Computed values

Within r2SCAN, ThVS3 (Pnma) is found to have a magnetic moment per atom of 0.00 μ_B/atom.
Within PBE, CaIr2P2 (P3221) is found to have a magnetic moment per atom of 0.00 μ_B/atom.
BiCrS3 (Pnma) was studied in r2SCAN (remark: the magnetic order is undecided), where its magnetic moment per atom equals 0.60 μ_B/atom.
K2NaTiF6 (Fm-3m) was studied in r2SCAN (remark: the magnetic order is undecided), where its magnetic moment per atom equals 0.10 μ_B/atom.
LiIrIn2 (Fm-3m) was studied in PBE, where its magnetic moment per atom equals 0.00 μ_B/atom.
Within r2SCAN, TlOs2VO8 (C2) is found to have a magnetic moment per atom of 0.00 μ_B/atom.
Al2Se3 (P61) was studied in HSEsol, where its magnetic moment per atom equals 0.00 μ_B/atom.
Within r2SCAN+rVV10, ReP2H8I6 (Fm-3m) is found to have a magnetic moment per atom of 0.00 μ_B/atom.
Within r2SCAN, CuZrTi2S6 (R-3) is found to have a magnetic moment per atom of 0.00 μ_B/atom.
CaCO3 (calcium carbonate) (P321) was studied in PBE, where its magnetic moment per atom equals 0.00 μ_B/atom.
SbAs7 (Pm) was studied in r2SCAN+rVV10, where its magnetic moment per atom equals 0.00 μ_B/atom.
LiMn2F6 (Cmmm) was studied in r2SCAN+U, where its magnetic moment per atom equals 1.00 μ_B/atom.
Within r2SCAN+rVV10, BaSrTcO4 (P4/nmm) is found to have a magnetic moment per atom of 0.00 μ_B/atom.
LiBa2AlSi2 (P-4m2) was studied in PBE, where its magnetic moment per atom equals 0.00 μ_B/atom.
Within r2SCAN, Ra3As2S8 (C2/c) is found to have a magnetic moment per atom of 0.00 μ_B/atom.
SrZnO2 (strontium zincate) (Pnma) was studied in PBE, where its magnetic moment per atom equals 0.00 μ_B/atom.
CsCuFeF6 (P21) was studied in r2SCAN+rVV10, where its magnetic moment per atom equals 0.00 μ_B/atom.
Within HSE06, CsB2F7 (C2) is found to have a magnetic moment per atom of 0.00 μ_B/atom.
full-Heusler Co2CrAl was studied in r2SCAN, where its magnetic moment per atom equals 0.75 μ_B/atom. Experiment gives it a saturation moment per atom of 0.325 μB (approximate value, sample possibly site-disordered).
CsMnFeF6 (P41) was studied in r2SCAN, where its magnetic moment per atom equals 0.00 μ_B/atom.
KBaBi (P-62m) was studied in HSE06, where its magnetic moment per atom equals 0.00 μ_B/atom.
BaSiB2O6 (P21/c) was studied in r2SCAN, where its magnetic moment per atom equals 0.00 μ_B/atom.
Cs2CrAs2 (Amm2) was studied in r2SCAN+rVV10, where its magnetic moment per atom equals 0.00 μ_B/atom.
Au3P3H4 (I212121) was studied in r2SCAN, where its magnetic moment per atom equals 0.00 μ_B/atom.